Computed values

Task: estimate the r2SCAN meta-GGA result for a Ga atom (bonded to 4 O; 3.26 Å from the defect) at an O vacancy holding one H (charge +1; as H on metal; the missing O was bonded to 1 In, 1 Ga and 2 Zn; nearest metals Ga at 1.9 Å, Zn at 2.4 Å, Zn at 2.5 Å, In at 2.8 Å and Ga at 3.3 Å) in a-InGaZnO₄ obtained at a quenching rate of 270 K ps⁻¹ (remark: not checked against measurements; a learned potential made the glass; without the cell's charged background, about 0.2 eV higher per unit of positive charge; with the core hole its sign may differ).
Answer: initial-state Ga 1s binding-energy shift (relative to its element's mean in the defect-free film) 0.43 eV and initial-state Ga 1s binding-energy shift (relative to the same atom without the defect) -0.08 eV

Q: What does rev-vdW-DF2 give for the formation of NH₂NH* and H* from N₂H₄* on the Mo(110) slab with Cp preadsorbed at a surface density of 2.3 nm⁻² (1.75 nm² cell) (remark: this method missed its lab check on clean surfaces' barriers; the barrier may be too high, as the path starts above the reactants' lowest state; any barrier to entering the layer is left out)?
A: The energy of the transition state relative to the gas-phase reactant is -0.70 eV.

Q: What does B2GP-PLYP-D3(BJ)//ωB97X-D3(BJ) give for the gas-phase dissociative ionization e⁻ + Ru(CO)(CNMe) → Ru(CNMe) + CO⁺ + 2 e⁻ (CNMe: methyl isocyanide) (remark: not checked against measurements; a ground state's spin is unsure)?
A: The thermochemical threshold energy at 0 K is 16.37 eV.

Task: estimate the r2SCAN+rVV10 result for an inhibitor layer of 1-hexyne (bound by BuCCH + H* → C6H11*) on amorphous SiO2 with 4.1 OH per nm² (1.45 nm² cell) (remark: this method missed its lab check on layers' densities and losses; one patch of a glass that a learned potential made; the slab has a lower form; this layer may not form).
Answer: reaction energy per added molecule (from 0 to 0.7 per nm²) -1.94 eV, reaction energy per added molecule (from 0.7 to 1.4 per nm²) -1.58 eV, reaction energy per added molecule (from 1.4 to 2.1 per nm²) -1.77 eV, reaction energy per added molecule (from 2.1 to 2.8 per nm²) -1.67 eV, reaction energy per added molecule (from 2.8 to 3.4 per nm²) -1.56 eV and reaction energy per added molecule (from 3.4 to 4.1 per nm²) -1.07 eV

Task: estimate the r2SCAN on r2SCAN+rVV10 geometries result for a Br atom (bonded to 3 Ru of the surface) of adsorbed atomic Br on Ru(0001), with a full layer of H in fcc hollows (coverage 0.99 per nm²) (remark: a bond of the surface opens).
Answer: Bader charge of Br (ground state) -0.31 e, Bader charge of Br (with the core hole, counting its charge) 0.06 e and adsorbate's gain of Bader electrons with the core hole (which overstates the charge transfer) 0.63

Q: What does r2SCAN+rVV10//rev-vdW-DF2 give for the dissociation step *CH₂NH₂ → *CH₂ + *NH₂ on the (111) facet of Al₃Sc terminated by both Al and Sc (remark: the same calculation in rev-vdW-DF2 missed its lab check)?
A: The activation barrier from the adsorbed reactant is 1.22 eV.

Task: estimate the DFT (PBEsol) result for Ca-Nb co-doped h-BN-like GaN (4.17% Ca, 2.08% Nb of cation sites), constrained to be planar (stress-free, one quasi-random Ga45Ca2NbN48 cell) (remark: not checked against measurements).
Answer: lattice constant a 3.344 Å and lattice constant c 4.695 Å

Q: What does transition-state theory with Eckart tunneling on r2SCAN-D4//ωB97X-D3(BJ) give for the gas-phase reaction Si(CH3)2(N(CH3)2)2 + Si(CH3)(OSiH3)3 → Si(CH3)3(N(CH3)2) + Si(OSiH3)3(N(CH3)2) (second reactant: a molecular model of a methyl; surface modeled: a low-k organosilicate) (remark: not checked against measurements)?
A: The log10 of the rate constant in cm³ molecule⁻¹ s⁻¹ (100 °C, high-pressure limit) is -52.0, the log10 of the rate constant in cm³ molecule⁻¹ s⁻¹ (200 °C, high-pressure limit) is -44.9, the log10 of the rate constant in cm³ molecule⁻¹ s⁻¹ (300 °C, high-pressure limit) is -40.3 and the log10 of the rate constant in cm³ molecule⁻¹ s⁻¹ (400 °C, high-pressure limit) is -37.0.

Q: What does PBEsol on rescaled r2SCAN geometries give for a free-standing 0.72 nm thick (100) film of Cu (space group Fm-3m) (4 atomic layers, with 7.8 F atoms/nm² adsorbed in an ordered layer on the top face, 300 K, current along [011]) (remark: not checked against measurements)?
A: The ballistic conductance per width (Fermi level shifted by -0.2 eV) is 7.38 G₀/nm, the ballistic conductance per width (Fermi level shifted by -0.1 eV) is 7.04 G₀/nm, the ballistic conductance per width (Fermi level shifted by +0.1 eV) is 5.23 G₀/nm and the ballistic conductance per width (Fermi level shifted by +0.2 eV) is 4.73 G₀/nm.

Task: estimate the ωB97M-V without VV10//ωB97X-D3(BJ) result for gaseous InCl2(dmp) (name: dichloro(3-dimethylaminopropyl)indium).
Answer: dipole moment 6.45 D

Task: estimate the r2SCAN meta-GGA result for Si on Al's site in wurtzite AlN (space group P63mc) (in its lowest form at each charge) (remark: not checked against measurements).
Answer: relaxation volume (charge -1, Fermi level at the valence band top) 3.3 Å³, relaxation volume (charge -1, Fermi level at the conduction band bottom) -3.4 Å³, slope of the formation energy with tensile biaxial strain in the (001) plane (charge -1, Fermi level at the valence band top) -108 meV/%, slope of the formation energy with tensile strain under uniaxial stress along [100] (charge -1, Fermi level at the valence band top, minimum over orientations) -53 meV/% and slope of the formation energy with tensile strain under uniaxial stress along [100] (charge -1, Fermi level at the valence band top, maximum over orientations) -10 meV/%

Q: What does scalar-relativistic LDA give for an isolated pair of neutral Co and Sr atoms (lowest electronic state found, relative to the separate atoms) (remark: not checked against measurements)?
A: The interaction energy (1.2 Å apart) is 34.30 eV, the interaction energy (1.3 Å apart) is 19.32 eV, the interaction energy (1.4 Å apart) is 10.09 eV, the interaction energy (1.5 Å apart) is 4.538 eV, the interaction energy (1.6 Å apart) is 1.341 eV and the interaction energy (1.8 Å apart) is -1.215 eV.

Q: What does r2SCAN + T-matrix and Boltzmann transport give for Cr at the Si position (CrSi) in zinc-blende GeSi (space group F-43m) (ordered model, neutral, 2 unpaired electrons, 1e20 defects/cm³) (remark: this method missed its lab check; leaves out scattering by the defect's spin or reorientation; the real, disordered material conducts heat much less well)?
A: The lattice thermal conductivity at 300 K (free paths limited by boundaries to 20 nm) is 7.61 W/(m K), the lattice thermal conductivity at 300 K (free paths limited by boundaries to 100 nm) is 15.2 W/(m K) and the lattice thermal conductivity at 300 K (free paths limited by boundaries to 1000 nm) is 28.1 W/(m K).

Q: What does r2SCAN meta-GGA give for N at the O position (NO) in monoclinic Ga₂O₃ (in its lowest form at each charge) (remark: its two charges lie on unlike sites or axes; not checked against measurements)?
A: The transition level above valence band (0/-1) is 1.72 eV, the pressure coefficient of the transition level's height above the valence band (0/-1) is 11 meV/GPa and the pressure coefficient of the transition level's depth below the conduction band (0/-1) is 34 meV/GPa.
Measurements on Ga2O3 (β, C2/m) find a defect level above the valence band of 0.165 eV (film, for N, acceptor).

Q: What does r2SCAN+rVV10 give for the band of the scissor of AsH2 bonded to Si (one mode per cell) at the reacting site after the step AsH3(g) → AsH2* + H* (at the two atoms of one dimer (bare Si and bare Ge)) on pristine Si(001)(2×1) (2.4 nm² cell) (remark: not checked against measurements; this method's intensities are noisy on Si and Ge, and weak ones by twofold or more; the product may have lower forms)?
A: The infrared intensity (per cell, field normal to the surface) is 0.7 km/mol.

Task: estimate the PBE0-D3(BJ)//ωB97X-D3(BJ) result for the gas-phase dissociation HfCpMe3 → HfCpMe2 + CH3 (remark: not checked against measurements).
Answer: bond dissociation energy at 0 K 3.28 eV

Task: estimate the LC-ωPBE-D3(BJ)/SMD//B3LYP-D4 result for the oxidation of the Ga–As bond in the GaAs cluster model Ga(OH)₂(H₂O)-AsH₂ by Br₂ in aqueous solution (3 further explicit waters, etchant at 1 mol/L, multistep oxidation) (remark: this method missed its lab check; includes the metal's uptake of water; the metal may hold too few waters).
Answer: Gibbs energy of the reactant complex relative to the separated reactants (25 °C) 8.4 kJ/mol, Gibbs energy of the first intermediate relative to the separated reactants (with the bond whole and no new group other than water on the metal after the oxidant has split, 25 °C) -147.2 kJ/mol, Gibbs energy of the second intermediate relative to the separated reactants (with the bond whole and no new group other than water on the metal after the oxidant has split, 25 °C) -170.6 kJ/mol, Gibbs energy of the third transition state relative to the separated reactants (Ga-Br forms, Ga-As breaks and As-Br breaks, 25 °C) -156.3 kJ/mol and Gibbs energy of the product complex relative to the separated reactants (25 °C) -240.8 kJ/mol

Q: What does RPBE//rev-vdW-DF2 give for the reaction Ir(MeCp)(chd)* + O* → Ir(cyclo[C(CH2)CHCHCHCH])(chd)* + OH* on Ir(111) (chd: 1,3-cyclohexadiene) (remark: this method puts whole depositions too far uphill)?
A: The reaction energy (each species adsorbed separately) is -1.51 eV.

Task: estimate the ωB97M-V//ωB97X-D3(BJ) result for vapor-phase Si(NCO) splitting into one silicon atom and NCO (remark: not checked against measurements).
Answer: bond dissociation energy at 0 K 4.71 eV

Q: What does r2SCAN meta-GGA give for oxygen vacancy near the interface of (0001)-oriented Al₀.₂₅Ga₀.₇₅N with Al₂O₃ (4.7 Å into the amorphous Al2O3 from interface 2, the N face, (000-1), of Al0.25Ga0.75N against Al2O3, at a site bonded to 3 Al) (remark: one site in one model; a lower structure may be missing; the same calculation in HSE06 missed its lab check)?
A: The transition level above valence band of Al0.25Ga0.75N (+2/+1) is 2.09 eV.

Q: What does ωB97M-V//ωB97X-D3(BJ) give for the gas-phase dissociative electron attachment e⁻ + In(CH2tBu)Cl2 → In(CH2tBu)Cl + Cl⁻ (remark: not checked against measurements)?
A: The thermochemical threshold energy at 0 K is 0.41 eV.

Q: What does rev-vdW-DF2 on r2SCAN+rVV10 geometries give for one Cr atom on free-standing monolayer 1H-WS2 with two neighbouring empty S columns (remark: not checked against measurements; a lower path may be missing; assumes that the spin changes freely)?
A: The barrier to pass through the sheet from where it lands is 1.70 eV.

Task: estimate the rev-vdW-DF2 result for SiI3 adsorbed on Co/Si-terminated CoSi2(110) (remark: this method missed its lab check; some starts fell apart, so it may be short-lived).
Answer: formation energy (against HI(g), SiH4(g) and H2(g)) -3.92 eV

Q: What does HSE06 (partly with r2SCAN force constants) + T-matrix and Boltzmann transport give for K at the In position (KIn) in c-In₂O₃ (S6-symmetric In site, charge -2, no free-carrier scattering, 1e20 defects/cm³) (remark: the same calculation in r2SCAN missed its lab check on dopants that give free carriers; the defect's scattering is probably a little low)?
A: The lattice thermal conductivity at 300 K (free paths limited by boundaries to 20 nm) is 3.50 W/(m K), the lattice thermal conductivity at 300 K (free paths limited by boundaries to 100 nm) is 5.60 W/(m K) and the lattice thermal conductivity at 300 K (free paths limited by boundaries to 1000 nm) is 9.18 W/(m K).